First-principles data

At the transition-state theory with Eckart tunneling on ωB97M-V//ωB97X-D3(BJ) (ωB97X-V for some structures) level, the homogeneous gas-phase protolytic reaction between WH2(O)Cl2 and H2 producing WH3(O)Cl and HCl (remark: this method missed its lab check on rates) shows a log10 of the bimolecular rate constant in cm³/(molecule·s) at 100 °C (high-pressure limit) of -27.7, a log10 of the bimolecular rate constant in cm³/(molecule·s) at 200 °C (high-pressure limit) of -24.4, a log10 of the bimolecular rate constant in cm³/(molecule·s) at 300 °C (high-pressure limit) of -22.2 and a log10 of the bimolecular rate constant in cm³/(molecule·s) at 400 °C (high-pressure limit) of -20.7.

According to r2SCAN ΔSCF on HSE06 geometries, a C atom (bonded to 3 Si at 1.77 to 1.78 Å; 2.1 Å from the defect's centre; 2.0 Å into the 4H-SiC from the interface) at a Si vacancy (charge -3; spin moment 1 μB; 3.8 Å into the 4H-SiC from the interface) in a stack of SiO2 on a 4H-SiC(11-20) substrate (remark: atoms' shifts narrowly missed their lab check; one small model of the interface; the mean of any spin-split line) has a ΔEB(C 1s) relative to the mean EB inside the 4H-SiC without the defect of -3.02 eV.

At the RPBE//r2SCAN+rVV10 level, the reaction O-H* + O-Al(NMe2)2* → (O)2Al(NMe2)* + HNMe2 (later ligand exchange; following O-H* + Al(NMe2)3 → O-Al(NMe2)2* + HNMe2; the grafted Al is bonded to one O and one OH of the surface) on non-crystalline SiO2 bearing 4.1 surface OH groups per nm² (1.45 nm² cell) (remark: r2SCAN+rVV10 missed its lab check on barriers; may be largely strain; one patch of a glass that a learned potential made) shows a ΔE‡, largest minimum-to-saddle rise of 0.37 eV and a reverse barrier height measured from the adsorbed product state of 0.59 eV.

At the DD-PBE0 on HSE06 geometries level, Li incorporated on the Zn sublattice next to Ag incorporated on the Zn sublattice in wurtzite ZnO (space group No. 186) (charge 0, spin 1, about Cs symmetry, nucleus: O with 3 Zn at 2.01 to 2.02 Å and 1 Ag at 2.10 Å, 2.1 Å from the atom with the most spin) shows an a_iso(¹⁷O) of -23.4 MHz, a ¹⁷O anisotropic HFCC A_aniso (A∥ = A_iso + 2A_aniso) of -30.5 MHz, a nuclear quadrupole coupling constant of ¹⁷O of -7.16 MHz and an integrated spin magnetization in the atom's Voronoi volume of 0.393 electrons.

According to r2SCAN+rVV10, a C atom (bonded to H and 2 C, and to Si of the surface) of intact adsorbed pyrrole on pristine (010) facet of Pnma NiSi (smallest lattice constant b) (coverage 0.89 per nm²) (remark: the thin slab distorts; the surface is metastable, as it has a lower form) has a bonded C–H distance of 1.10 Å, a C-C bond length (min) of 1.50 Å, a d_max(C–C) of 1.57 Å, a C–Si bond length to the surface of 2.02 Å and a Δz above the uppermost heavy atom of the adsorbate-free surface of 1.7 Å.

According to DFT-r2SCAN, an O atom (bonded to 2 In and 1 Ga; 2.51 Å from the defect) at interstitial H (charge -1; as H on metal; nearest metals In at 1.8 Å, In at 2.6 Å, In at 2.9 Å, In at 3.0 Å and In at 3.1 Å) in amorphous In-Ga-Zn oxide (In:Ga:Zn = 10:1:1) (remark: such values missed their lab check; a learned potential made the glass; the structure isn't a minimum in HSE06; usually not the lowest form at this charge) has a ¹⁷O C_Q of 5.52 MHz and an asymmetry parameter η of the electric field gradient tensor of 0.32.

According to r2SCAN on HSE06 geometries, F on O's site next to F on O's site in HfSiO4 (space group I41/amd) (charge +1, spin 1/2, about C2 symmetry, nucleus: O with 1 Si at 1.63 Å and 2 Hf at 2.13 to 2.31 Å, 3.22 Å from the atom with the most spin, mean of 2 alike) (remark: this charge is never the stable one) has an integrated spin magnetization in the atom's Voronoi volume of 0.014 electrons.

According to PBEsol on HSE06 geometries, Y incorporated on the Ge sublattice next to F incorporated on the O sublattice in alpha-quartz GeO2 (charge +1, spin 1/2, about C1 symmetry, nucleus: O with 1 Ge at 1.71 Å and 1 Y at 2.05 Å, 2.85 Å from the atom with the most spin) has an a_iso(¹⁷O) of -9.96 MHz, a ¹⁷O anisotropic HFCC A_aniso (A∥ = A_iso + 2A_aniso) of -18.3 MHz, a nuclear quadrupole coupling constant of ¹⁷O of -4.87 MHz and an integrated spin magnetization in the atom's Voronoi volume of 0.120 electrons.

At the LAK on r2SCAN geometries level, a Zn atom (bonded to 4 O and 1 H; to 4 O without the defect; 1.79 Å from the defect) at interstitial H (charge -1; as H on metal; nearest metals Zn at 1.6 Å, Zn at 1.8 Å, Zn at 2.5 Å, In at 2.9 Å and Zn at 3.3 Å) in amorphous In-Zn oxide (In:Zn = 1:2) (remark: such values missed their lab check; a learned potential made the glass; usually not the lowest form at this charge) shows a C_Q(⁶⁷Zn) of 20.4 MHz.

According to PBEsol on HSE06 geometries, Si on the C site next to Mg incorporated on the Si sublattice in 4H-SiC (space group No. 186) (4H polytype, charge +3, spin 1/2, on the quasi-cubic site of C and the quasi-cubic site of Si, about Cs symmetry, nucleus: Si with 4 C at 1.82 to 1.97 Å, 1 Mg at 2.39 Å and 3 Si at 2.45 to 2.49 Å, part of the defect, 4.29 Å from the atom with the most spin) (remark: the isotropic part lacks core polarization) has an isotropic ²⁹Si hyperfine parameter A_iso of 2.67 MHz and an anisotropic ²⁹Si hyperfine constant b (A∥ = a + 2b) of 0.24 MHz.

At the r2SCAN on HSE06 geometries level, Au incorporated on the Hf sublattice in ordered Hf0.5Zr0.5O2 (space group No. 7) (polar orthorhombic phase, Hf and Zr in alternate (001) planes, charge 0, spin 1/2, about C1 symmetry) shows a net unpaired spin on all gold atoms combined of 0.34 electrons, a net unpaired spin on all hafnium atoms combined of 0.00 electrons, a net unpaired spin on all oxygen atoms combined of 0.66 electrons and a net unpaired spin on all zirconium atoms combined of 0.00 electrons.

At the HSE06 on r2SCAN geometries level, an O atom (of a hydroxyl; neighbours Ga at 1.96 Å (which has 5 O), Ga at 1.99 Å (5 O); H at 0.988 Å; 0.99 Å from the defect) at interstitial H (charge -1; as a hydroxyl; nearest metals Ga at 2.4 Å, Ga at 2.6 Å, Ga at 2.6 Å, Ga at 2.7 Å and Ga at 2.8 Å) in non-crystalline Ga2O3 (remark: such values missed their lab check; a learned potential made the glass; metals trap two of the electrons; includes a lasting rearrangement of the glass) shows a ¹⁷O C_Q of -4.87 MHz and an asymmetry parameter η of the electric field gradient tensor of 0.82.

According to HISS + transition-state theory with a kT/h prefactor, a Ge dangling bond (backed by three Ge) near the interface of GeO2 on Ge(111) (1.0 Å into the Ge from interface 1, total charge 0, reaction: Ge• + H2 → Ge-H + H) (remark: one path at one site in one model; the released atom ends up bonded, not free; may include a change elsewhere in the stack; the reactants have a lower arrangement; not checked against measurements) has a log10 kf (kf in s⁻¹, ZPE-corrected) at 125 °C of -1.2 and a log10 kf (kf in s⁻¹, ZPE-corrected) at 400 °C of 4.8.

At the HSE06 ΔSCF on r2SCAN+rVV10 geometries level, a C atom (bonded to 3 H and C; 1.8 Å above the adsorbate-free surface's top heavy atom) of intact adsorbed GaEt3 on clean monoclinic ZrO2(-111) surface (coverage 0.75 per nm²) (remark: its lab check passed, but had no case like this) shows a binding energy Eb of the carbon 1s level with respect to the vacuum level of the surface without adsorbates (calibrated to one measured line) of 289.64 eV.

At the r2SCAN+rVV10 level, one Re atom on free-standing monolayer 1H-WSe2 with two neighbouring empty Se columns (remark: this method missed its lab check) shows a saddle-point energy for permeation relative to the free atom of -5.10 eV, an E_f of the penetration transition state (μ_Re = bulk Re) of 2.86 eV and a relative energy of the pass-through transition state (zero: adatom on pristine sheet) of -4.28 eV.

According to r2SCAN on r2SCAN+rVV10 geometries, a surface O atom (bonded to 3 La, and to Ru of the adsorbate; 0.1 Å above the adsorbate-free surface's top heavy atom) beside intact adsorbed RuO4 on clean hexagonal La2O3(0001) (coverage 0.83 per nm²) (remark: a little less sure, as it converged slowly) has a QTAIM charge of O in the presence of the core hole, including the hole's charge of -0.82 e.

According to HISS, B incorporated on the Be sublattice in bromellite (BeO) (net spin 0 μB at charge -3 and 1 μB at charge -4, in a metastable form at charge -4) (remark: the same atoms are lower as another defect; an unsure charge correction; such values missed their lab check) has an energy released on relaxing charge state -3 from the equilibrium geometry of charge state -4 to its own of 2.35 eV and an energy released on relaxing charge state -4 from the equilibrium geometry of charge state -3 to its own of 1.86 eV.

According to r2SCAN+rVV10 + harmonic transition-state theory on rescaled r2SCAN geometries and vibrations, F migration by the interstitial mechanism in Nb2N (space group P-31m) (in the slowest direction, along [001]) (remark: not checked against measurements; the barrier for three-dimensional diffusion is at rougher settings; one hop wasn't confirmed by a DFT saddle, so a barrier may be higher) has a log₁₀[D(100 °C)/(m² s⁻¹)] of -24.5, a log₁₀[D(400 °C)/(m² s⁻¹)] of -16.5, a log₁₀[D(800 °C)/(m² s⁻¹)] of -12.8, an activation energy for diffusion from the Arrhenius slope at 400 °C of 1.33 eV and a log₁₀[D₀/(m² s⁻¹)] at 400 °C of -6.5.

According to LAK on r2SCAN geometries, a Zn atom (bonded to 3 O; 3.44 Å from the defect) at an O vacancy with one H 2.5 Å away (charge -1; as H on metal; the missing O was bonded to 2 Ga and 1 Zn; the metals nearest to the vacant site are Ga at 1.4 Å, Zn at 1.6 Å, Ga at 2.9 Å, Ga at 3.4 Å and Zn at 3.4 Å) in amorphous 2:3:1 indium-gallium-zinc oxide (remark: such values missed their lab check; a learned potential made the glass; metals trap two of the electrons, and in HSE06 such forms are almost never as stable as charge +1) has a C_Q(⁶⁷Zn) of 59.0 MHz.

According to optB86b-vdW on r2SCAN geometries, In migration by the vacancy mechanism in RuSi (space group Pm-3m) (on Ru's site, paired with a vacancy of Ru) (remark: the same calculation in r2SCAN missed its lab check; may not be converged with the cell's size) has an activation energy of diffusion at a fixed vacancy concentration of 2.88 eV.

At the DFT-r2SCAN level, TiAl (space group No. 123) (L10 structure, in shear on (110) along [1-10], other stresses relaxed) (remark: run without spin, though a magnetic state lies lower at the highest stress) shows a strain along the plane normal under 21% shear of -2.4 %, a strain along the plane normal under 22.5% shear of -2.7 %, a strain along the plane normal under 24.5% shear of -3.3 % and a strain along the plane normal under 28% shear of -5.1 %.

According to optB86b-vdW on r2SCAN geometries, Mn diffusion by exchange with a vacancy in V2N (space group No. 162) (on V's site, paired with a vacancy of V, rich limits set by the pure elements or spontaneous vacancies, ignoring other compounds) (remark: the same calculation in r2SCAN missed its lab check; diffusion in real samples may be far faster) has an activation energy for diffusion including vacancy formation in the vanadium-rich limit of 4.88 eV and an activation energy for diffusion including vacancy formation in the nitrogen-rich limit of 3.24 eV.

At the harmonic transition-state theory on optB88-vdW//rev-vdW-DF2 level, the surface reaction SiH3SiH_ads → SiH3_ads + SiH_ads at the Co/Si-terminated (110) surface of CoSi2 (remark: the same calculation in rev-vdW-DF2 missed its lab check on barriers; the barrier may be far too high, as the path may not begin at the reactant's lowest pose) shows a decadic logarithm of the forward rate coefficient in s⁻¹ at 200 °C of 3.8, a decadic logarithm of the forward rate coefficient in s⁻¹ at 300 °C of 5.6, a decadic logarithm of the forward rate coefficient in s⁻¹ at 400 °C of 6.8 and a log10 of the backward rate constant in site⁻¹ s⁻¹ at 300 °C and unit coverages of 4.6.

At the DFT-r2SCAN level, the recoil ejection of Cu from the surface of initially bare Cu(111), then modified (added H: 4.6 per nm²) (kick along the outward normal to the Cu atom, which has 9 Cu-Cu and 2 Cu-H bonds to the surface and lies 0.91 Å below the highest atom, 0.66 nm² cell at 0 K) (remark: this method missed its lab check on differences between elements' cohesive energies) shows a frozen-geometry removal energy E_rem of neutral Cu of 4.97 eV.